Calculated properties

With DFT-PBEsol, we obtain for AlCr₃Mn₂S₈ [#166] a formation energy from the elements of -0.77 eV/atom. Calculations on Ti3Ru4 [I4/mmm] with BEEF-vdW yield a formation energy from the elements of -0.27 eV/atom.